When ordered K$_{0.25}$Na$_{2.75}$AlF$_6$ (P1) is calculated with r²SCAN, the formation energy is -3.4 eV per atom.
When TmCuTe$_2$ (P3m1) is calculated with r²SCAN+rVV10, the formation energy is -1.0 eV per atom.
We ran r²SCAN+U on PbBiMnO$_4$ (P$\bar{4}$2$_1$c) and found that its formation energy is -1.5 eV per atom.
When α-ZrMo$_2$O$_8$ is calculated with r²SCAN+rVV10, the formation energy is -2.5 eV per atom.
We ran r²SCAN on Na2AgAuO4 (P2/m) and found that its formation energy is -0.9 eV per atom.
When Pb$_3$Sb$_4$O$_9$ (R3) is calculated with r²SCAN, the formation energy is -1.3 eV per atom.
When Cu$_2$SiO$_3$ (Cmc2$_1$) is calculated with HSE06, the formation energy is -1.6 eV per atom.
When Nb$_3$C$_2$H (Immm) is calculated with r²SCAN, the formation energy is -0.6 eV per atom.
We ran r²SCAN on Li$_3$CaY$_{12}$O$_{12}$N$_4$ (Im$\bar{3}$m) and found that its formation energy is -2.8 eV per atom.
When Ir$_3$Ga$_3$Ge$_4$ (Im$\bar{3}$m) is calculated with r²SCAN, the formation energy is -0.4 eV per atom.
When ZnS (P4$_2$/mnm) is calculated with r²SCAN, the formation energy is -0.9 eV per atom. As measured, ZnS (sphalerite, F-43m) has a formation enthalpy of -206 kJ/mol (298 K).
We ran r²SCAN+U on Lu$_2$MoO$_6$ (P2/c) and found that its formation energy is -3.1 eV per atom.
We ran r²SCAN on SrNi$_9$ (P$\bar{3}$) and found that its formation energy is 0.0 eV per atom.
We ran HSE06+D3 on (NH$_3$OH)N$_5$·2H$_2$O (P2$_1$/c) and found that its formation energy is -0.4 eV per atom.
When Cu2Ga2Te3Se (C2) is calculated with r²SCAN+rVV10, the formation energy is -0.4 eV per atom.
We ran r²SCAN on Rh3PbGe2 (P6/mmm) and found that its formation energy is -0.4 eV per atom.
When Zr8N7 (Fm-3m) is calculated with r²SCAN, the formation energy is -1.8 eV per atom.
When Sc$_3$Se$_4$ (I4/mmm) is calculated with r²SCAN, the formation energy is -1.9 eV per atom.
We ran r²SCAN on MgMo2N3 (P63/mmc) and found that its formation energy is -0.8 eV per atom.
When CaBe$_2$N$_2$ (I4/mcm) is calculated with r²SCAN, the formation energy is -1.3 eV per atom.
When LiScAl$_2$ (F$\bar{4}$3m) is calculated with r²SCAN+rVV10, the formation energy is -0.2 eV per atom.
When MgB$_7$ (Imma) is calculated with HSE06, the formation energy is -0.1 eV per atom.
When Ca$_7$Rh (R$\bar{3}$m) (spin-unpolarized) is calculated with r²SCAN, the formation energy is 0.0 eV per atom.
We ran r²SCAN on Li2BeGeS4 (Pc) and found that its formation energy is -1.1 eV per atom.
When Hg2Tl3 (I-43d) is calculated with r²SCAN, the formation energy is 0.1 eV per atom.
When Ca2Ga2O5 (Pnma) is calculated with HSE06, the formation energy is -2.5 eV per atom.
When W2O3 (R-3c) is calculated with r²SCAN+U, the formation energy is -1.6 eV per atom.
We ran r²SCAN on RbNbO3 (Cm) and found that its formation energy is -2.7 eV per atom.
We ran r²SCAN+rVV10 on ordered Cs$_{0.75}$K$_{0.25}$Se (Immm) and found that its formation energy is -1.1 eV per atom.
When Sr$_3$Ca$_6$Sn$_2$GeS$_{12}$ (P3m1) is calculated with r²SCAN+rVV10, the formation energy is -2.0 eV per atom.
When AgAu$_4$I$_4$Cl (I2$_1$2$_1$2$_1$) is calculated with r²SCAN, the formation energy is -0.2 eV per atom.
When MgWSiN4 (R3) (no spin) is calculated with r²SCAN, the formation energy is -0.9 eV per atom.